First-principles data

HSE06-D3(BJ)//r2SCAN+rVV10 predicts that the reaction Mo(PhEt)(PhEt·H)* + H2 → Mo(PhEt·H)(H2)* + PhEt (with the co-reactant's H-H bond parted) on amorphous SiO2 with 4.1 OH per nm², carrying the product of O-H* + Mo(PhEt)2 → O-Mo(PhEt)(PhEt·H)* (1.45 nm² cell) (remark: not checked against measurements; a lower path may exist; one patch of a glass that a learned potential made; the precursor's own reaction is doubtful; the slab has a lower form) has an activation barrier (from the adsorbed state) of 1.10 eV and a transition-state energy (relative to the separated reactants) of 1.00 eV. HSE06-D3(BJ)//r2SCAN+rVV10 gives the reaction H* + H* → H2(g) (recombinative desorption) with one atom from each of two neighbouring top atoms that aren't dimerised (SiH-H and GeH-H) on H-covered Si(001)-2×1 (2.36 nm² cell) (remark: r2SCAN+rVV10 missed its lab check on barriers; a lower path may exist) an activation barrier of 2.37 eV and a reverse barrier (from the adsorbed products) of 2.34 eV.